Computed values

SiBrI* → SiI* + Br* on the Si-terminated Mo₅Si₃(110) surface | RPBE//rev-vdW-DF2 | activation energy from the adsorbed reactant: 0.61 eV
gallium zinc oxide (amorphous, 1 Ga per 5 Zn), O atom (bonded to 1 Ga and 2 Zn; 2.82 Å from the defect) at an O vacancy holding one H (charge +1; as H on metal; the missing O was bonded to 2 Ga and 1 Zn; nearest metals Ga at 1.9 Å, Ga at 2.0 Å, Zn at 2.6 Å, Zn at 3.0 Å and Zn at 3.4 Å) | HSE06 on r²SCAN geometries (remark: such values missed their lab check; a learned potential made the glass) | ¹⁷O quadrupole coupling C_Q (eQV_zz/h): 5.51 MHz
tetragonal ZrSiO₄ (I4₁/amd), vacancy–H complex (V_Zr–Hᵢ), charge -1, C1 symmetry, local vibrational mode: the 2nd highest of 3, mainly a stretch of Si-O, in a phonon gap | RPBE at r²SCAN's lattice (remark: its lab check passed, but had no case like this) | harm. freq.: 752 cm-1
V_Ga near the interface of Si₃N₄ on the polar faces of Al₀.₂₅Ga₀.₇₅N, depth 5.8 Å into Al₀.₂₅Ga₀.₇₅N from interface 1 (metal-face Al₀.₂₅Ga₀.₇₅N(0001)/Si₃N₄ interface), bonded to 4 N | HISS (remark: one site in one model; a metastable level in HSE06; the defect moves or rebonds away from this site; the same calculation in HSE06 missed its lab check) | energy of the +3/0 transition level relative to the valence-band edge of Al₀.₂₅Ga₀.₇₅N: 1.51 eV